First-principles data

tetragonal Rb₂SeCl₄IBr (I4mm); r2SCAN+D4 (remark: doubtful: it includes the strain energy of another functional's geometry); energy of mixing from Rb2SeCl4Br2 and Rb2SeCl4I2 in the I4/mmm structure 4.859 meV/atom